Calculated properties

EV93 run on Ca2In2Bi3 (C2/m) finished: density of states within about 0.2 eV of the Fermi energy = 0.237 states/eV per atom
DFT-r2SCAN run on hexagonal CrPd3Cu3 (P6_3/m), (0001) face, 4.4 Å thin film (remark: not the ground state) finished: magnetization M = 0.60 μB/atom
DFT-HSE06 run on rhombohedral Ca3Y3AgS8 (R-3m), neutral missing yttrium atom (VY), 30-site supercell finished: average outward displacement of the defect's nearest neighbors = 0.079 Å, largest displacement of a host atom = 0.391 Å
DFT-r2SCAN run on hexagonal CoNiCu2 (P-6m2), (11-20) face, 6.2 Å thin film finished: density of states within about 0.2 eV of the Fermi energy = 0.742 states/eV per atom, spin polarization around the Fermi energy = -58.77 %, largest atomic spin magnetic moment = 2.101 μ_B